At the r2SCAN+SOC level, the (010) face of CaRh2B2 (Fddd) (9.2 Å slab) shows an E_surf of 1.8 J m-2. At the PBEsol level, the (10-10) face of PtPd3Te8 (P-3m1) (10.5 Å slab) shows an E_surf of 0.6 J m-2. At the PBEsol level, the (11-20) surface of Fe2Co2Ni (R3m) (6.2 Å film) shows an E_surf of 2.8 J m-2. At the mBEEF level, the (001) face of rock-salt YS (16.4 Å slab) (remark: doubtful: it includes the strain energy of another functional's geometry) shows an E_surf of 0.5 J m-2. At the r2SCAN+SOC level, the (100) face of SmNi2Si2 (I4/mmm) (4.0 Å slab) (remark: doubtful: it includes the strain energy of another functional's geometry) shows an E_surf of 1.6 J m-2. According to PBEsol, the (11-20) face of NbMoN2 (P63/mmc) (5.8 Å slab) has an E_surf of 2.7 J m-2. According to PBEsol, the (101) face of Fe2CoPd3 (P4/mmm) (10.3 Å slab) has an E_surf of 2.2 J m-2. At the HSE06 level, the (101) surface of Zr2Co2Cu (P4/mbm) (12.2 Å film) (remark: doubtful: it includes the strain energy of another functional's geometry) shows an E_surf of 1.8 J m-2. According to rev-vdW-DF2, the (001) face of TaPt (Pmma) (9.9 Å slab) (remark: doubtful: it includes the strain energy of another functional's geometry) has an E_surf of 2.7 J m-2. At the PET-OMat-S+D3(BJ) (machine-learned potential) level, the (0001) surface of KCaBr3 (R-3) (14.3 Å film) shows an E_surf of 0.2 J m-2. According to r²SCAN, the (100) face of Ag2GeS2Te (Imm2) (8.3 Å slab) has an E_surf of 0.3 J m-2. At the r²SCAN level, the (101) face of K2RuCl4Br2 (I4/mmm) (11.4 Å slab) shows an E_surf of 0.1 J m-2. At the HSE06 level, the (110) surface of Ta3Mn (P4/mmm) (6.6 Å film) (remark: doubtful: it includes the strain energy of another functional's geometry) shows an E_surf of 3.2 J m-2. According to HSE06, the (10-10) face of SrNiCu2Ga4 (R-3m) (5.9 Å slab) (remark: doubtful: it includes the strain energy of another functional's geometry) has an E_surf of 1.1 J m-2. According to HSE06, the (100) face of SrMgZnGa2 (I-4m2) (8.7 Å slab) (remark: doubtful: it includes the strain energy of another functional's geometry) has an E_surf of 0.9 J m-2. According to HSE06, the (001) face of NaRuPb2O6 (P21/c) (16.1 Å slab) (remark: doubtful: it includes the strain energy of another functional's geometry) has an E_surf of 0.5 J m-2.